At the r2SCAN level, HfPS (#129) shows an atomic volume of 17 Å^3/atom.

At the Boltzmann equation in PET-OMat (on a structure that the potential relaxed and DFT didn't) level, FeP$_{2}$ (iron diphosphide) (#58) (temperature: 300, grain: 50) shows a Λ$_{50}$ at 300 K (phonon BTE, MLIP) of 59.6 nm and an orientationally averaged lattice thermal conductivity κ$_{lat}$ with grain-boundary scattering (d = 50 nm, T = 300 K, ML potential, BTE) of 29.4 W m-1 K-1.